compound & space group & system & method & N(E) within ~0.2 eV of E$_F$ [states/eV per atom] \\
\hline
Mg2PtSn & P4/mmm & - & LDA & 0.381 \\
trigonal RuIrNiAl$_3$ & P3m1 & on the lattice of RuCoNiAl3 & LDA & 0.400 \\